[HISS] an O vacancy with added N near the interface of amorphous ZrO2 on amorphous SiO2, 0.3 Å into the amorphous ZrO2 from interface 1 (remark: one site in one model; a metastable level in HSE06; the same calculation in HSE06 missed its lab check): ε(+1/0) − E_VBM, a-ZrO2 = 2.20 eV, ε(0/-1) − E_VBM, a-ZrO2 = 2.35 eV